First-principles data

formula  symmetry  theory  bulk elastic modulus [GPa]
Ti2Pd5  C2/c, No. 15  DFT (PBEsol)  187
Cd3ZnTe4  Pmc21, No. 26  DFT (PBEsol)  43